According to r²SCAN+SOC, a (110) slab of orthorhombic CaInNSr (space group #63) (film 10.6 angstroms in thickness) has a density of states within about 0.2 eV of the Fermi level of 0.320 states/eV per atom.
According to HSE06, the (0001) surface of Pd3AuSn2Sb6 (space group R-3) (3.8 Å film) has a density of states within about 0.2 eV of the Fermi level of 0.260 states/eV per atom.
At the PBEsol level, the (10-10) surface of Au3CuIn2Sn6 (space group P-3m1) (11.4 Å film) shows a density of states within about 0.2 eV of the Fermi level of 0.404 states/eV per atom.
According to BEEF-vdW, a thin film exposing the (101) face of AgPt4 (film thickness ~10 Å, {531}-oriented with respect to the parent cubic axes, Rh in place of the outermost Pt) has a density of states within about 0.2 eV of the Fermi level of 1.473 states/eV per atom and a spin polarisation near the Fermi level of -2.61 %.
According to HSEsol, a (101) slab of tetragonal Ni8Ru (space group #139) (film 12.7 angstroms in thickness) (remark: doubtful: the cells may be in different spin or electronic states, so their differences needn't come from the stated change) has a density of states within about 0.2 eV of the Fermi level of 0.276 states/eV per atom and a spin polarisation near the Fermi level of -9.89 %.
At the HISS level, a (110) slab of tetragonal CHfN3Zr3 (space group #99) (film 4.6 angstroms in thickness) shows a density of states within about 0.2 eV of the Fermi level of 0.325 states/eV per atom.
At the HSE06 level, trigonal CoMn (space group #164) shows a density of states within about 0.2 eV of the Fermi level of 0.625 states/eV per atom and a mean Fermi velocity of 4.619 10⁵ m/s.
According to AM05, a (110) slab of monoclinic CGe4 (space group #12) (film 10.8 angstroms in thickness) has a density of states within about 0.2 eV of the Fermi level of 0.172 states/eV per atom.
According to PBEsol, a (110) slab of tetragonal Co4Ni (space group #87) (film 3.9 angstroms in thickness) has a density of states within about 0.2 eV of the Fermi level of 1.277 states/eV per atom, a spin polarisation near the Fermi level of -74.78 % and a largest spin moment on one atom of 1.918 μB.
According to PBEsol, TiNbAlN (space group P-6m2) has a density of states within about 0.2 eV of the Fermi level of 0.459 states/eV per atom, a shear modulus (Hill average) of 118.5 GPa, a Young's modulus (Hill average) of 291.9 GPa, an elastic constant C11 of 319.7 GPa, an elastic constant C12 of 106.6 GPa and an elastic constant C13 of 113.5 GPa.
At the PBEsol level, a (110) slab of monoclinic In3Mg2Pd2 (space group #12) (film 7.8 angstroms in thickness) shows a density of states within about 0.2 eV of the Fermi level of 0.412 states/eV per atom.
At the PBEsol level, tetragonal ordered Sr0.5Ca0.5Si2 (space group #119) shows a density of states within about 0.2 eV of the Fermi level of 0.267 states/eV per atom.